{"formula": "Nb-doped InGaZnO4 (R3m, 4% of Ga sites, 4.9×10²⁰ cm⁻³)", "case": "host crystal with unmixed Ga and Zn layers at its undoped r2SCAN lattice constants, regularly spaced neutral dopants on sites with mirror symmetry only, without spin-orbit effects", "xc": "r²SCAN", "remark": "not checked against measurements", "free electrons per dopant": 2}